PBE gives TbRhSn2 (Cmcm) a volume of 22 Å³ per atom.

r²SCAN gives TlSrIO6 (P6_322) a volume of 15 Å³ per atom.

r²SCAN gives Y3Cu3O7 (Cm) a volume of 14 Å³ per atom.

PBE gives Gd6MnSn2 (P-62m) a volume of 29 Å³ per atom.